Calculated properties

We ran AM05 on monoclinic TaNb₂N₃ [Cm] and found that its DOS within ~0.2 eV of EF is 0.096 states/eV per atom. When hexagonal Mg₃Y₃PtSi₂ [P6̄2m] is calculated with DFT-r2SCAN, the basal-plane ρe-ph at 300 K is 80.34 uOhm cm, the phonon contribution to the c-axis resistivity at 300 K is 24.21 uOhm cm, the total EPC strength λ is 0.223 and the conduction-electron mean free path at 300 K is 8.864 nm. When rhombohedral Ba₂AuO₂Cl [R3̄m] (+1% (112̄0) biaxial strain) is calculated with DFT-PBEsol, the elastic strain energy is 0.977 meV per atom and the average in-plane stress (tensile positive) is 0.619 GPa. We ran DFT-PBEsol on Y4SiGeS2 [I-4m2] (remark: doubtful: the average over energy may be far from the value at the Fermi level itself, and can even change the other way) and found that its DOS within ~0.2 eV of EF is 0.235 states/eV per atom. When cubic ScNi₅ [F4̄3m] (-0.8% (111) biaxial strain) is calculated with DFT-r2SCAN, the DOS within ~0.2 eV of EF is 1.281 states/eV per atom, the elastic strain energy is 1.615 meV per atom and the average in-plane stress (tensile positive) is -2.801 GPa. We ran DFT-r2SCAN on monoclinic KNa₂POS₃ [Cm] (+4.5% (001) biaxial strain) and found that its static k value is 7.3. When tetragonal In₂Ag₂SnSb [P4mm] is calculated with DFT (LDA), the DOS within ~0.2 eV of EF is 0.359 states/eV per atom. We ran DFT-r2SCAN on GaAlSb2 [R3m] (remark: without LO-TO splitting) and found that its ω_max(Γ) is 322 cm-1. We ran MS0 on La2CP3 [Imm2] and found that its mean atomic volume is 20.9 Å3/atom. We ran MS2 on Zr2Pb2CGe3 [Pmm2] (remark: doubtful: it includes the strain energy of another functional's geometry) and found that its formation energy from the elements is 0.46 eV per atom. When CsCl-type RhIn [Pm3̄m] ((110) in-plane biaxial strain of +1.6%, no out-of-plane cell relaxation) is calculated with DFT (LDA) (remark: without LO-TO splitting), the ω_max(Γ) is 177 cm-1. We ran PBEsol+D3 on tetragonal Ga₂SbBi [I4̄2d] and found that its DOS within ~0.4 eV of EF is 0.070 states/eV per atom. When hexagonal TiBC [P6₃/mmc] (using the ScBC cell parameters) is calculated with r2SCAN+D3(BJ)-ATM, the DOS within ~0.2 eV of EF is 0.542 states/eV per atom, the polarization-averaged intraband plasma energy is 6.184 eV, the in-plane Drude plasma frequency is 6.046 eV, the Drude plasma energy ħω_p along the c axis is 6.451 eV, the mean ρ0 × λ over crystal directions is 6.627 10⁻¹⁶ Ω m² and the (ρλ)_ab is 7.086 10⁻¹⁶ Ω m². When Sc3S4 [I4/mmm] (+1.6% biaxial strain in the (100) plane, other dimensions held) is calculated with DFT-r2SCAN, the intrinsic resistivity at 300 K is 31.1 uOhm cm. We ran DFT-r2SCAN on tetragonal Ba₂BeN₂ [I4/mmm] (uniaxially strained by +1.5% along [100], zero transverse strain) (remark: doubtful) and found that its mean clamped-ion dielectric constant is 5.726 and its directionally averaged long-wavelength refractive index is 2.393. We ran DFT-PBEsol on In2Ga2AlAs5 [I-4m2] (+1.6% biaxial strain in the (001) plane) and found that its minimum optical phonon frequency ω_min at the Γ point (imaginary modes negative) is 46.74 cm-1. When laitakarite (Bi₄Se₃) (+3% (0001) biaxial strain) is calculated with r2SCAN+D3(BJ), the minimum optical phonon frequency ω_min at the Γ point (imaginary modes negative) is 22.63 cm-1. We ran GW (G0W0 from HSE06) on Mg4SSe3 [R3m] and found that its calculated Eg (direct) is 4.571 eV. We ran DFT-HSE06 on monoclinic AlB₂N₃ [Cm] (under 7.5 GPa) and found that its calculated Eg (direct) is 4.591 eV. When trigonal SnSi₅C₆ [P3m1] (-1.6% (0001) biaxial strain) is calculated with DFT-r2SCAN, the a-axis length is 3.108 angstrom, the lattice constant c is 15.65 angstrom, the volumetric mass density is 4.201 g/cm3, the avg. NN distance rNN is 1.890 angstrom, the minimum distance from Sn to its nearest neighbors is 2.035 angstrom and the maximum distance from Sn to its first-shell neighbors is 2.195 angstrom. When orthorhombic SbNbO₄ [Cmc2₁] (+0.8% (001) biaxial strain) is calculated with DFT-HSE06, the maximum distance from Sb to its first-shell neighbors is 2.177 angstrom and the εzz (z normal to the (001) plane) is -0.797 %. When orthorhombic Ga₃AlPBi₃ [Amm2] is calculated with DFT-r2SCAN (remark: without LO-TO splitting), the ω_max(Γ) is 322 cm-1. We ran GLLB-SC on tetragonal SrSiAs₂ [I4̄2d] and found that its directionally averaged hole effective mass (harmonic mean) is 0.323 m₀. We ran EAM (force field) on monoclinic AgAu₂Cu₂ [C2/m] (remark: doubtful: it relaxed to a cell whose proportions differ from the given one's by over 8%) and found that its Hill shear modulus is 33.37 GPa, its E_Hill is 92.82 GPa, its maximum phonon frequency at Γ (simulation cell) is 181.4 cm-1, its E_mix (ref. Au₃Cu₂ and Ag₃Cu₂, both C2/m) is 0.207 meV per atom, its polycrystalline Poisson's ratio ν (Hill average) is 0.391 and its longitudinal wave velocity of the polycrystalline aggregate is 3.665 km s⁻¹.